DFT results

DD-r²SCANH gives ordered WSe<sub>1.5</sub>Te<sub>0.5</sub> [P1] a calculated widest gap near the Fermi level of 1.387 eV and a calculated gap between filled and empty levels of 1.387 eV.

r²SCAN+D4 predicts that substitutional silver on the aluminum site in gahnite (ZnAl<sub>2</sub>O<sub>4</sub>) (25% Ag doping) (remark: doubtful: a missing or small moment may come from starting with too little spin, or none) has a calculated widest gap near the Fermi level of 2.229 eV and a calculated gap between filled and empty levels of 0.000 eV.

HSE12 predicts that Fr<sub>2</sub>ThAt<sub>6</sub> [Fm-3m] has a calculated widest gap near the Fermi level of 3.780 eV and a calculated gap between filled and empty levels of 3.780 eV.

MS0 gives substitutional niobium on the cadmium site in zinc-blende CdTe (25% Nb doping) a calculated widest gap near the Fermi level of 0.426 eV and a calculated gap between filled and empty levels of 0.000 eV. When undoped CdTe (F-43m) is measured, the band gap is 1.45 eV (bulk).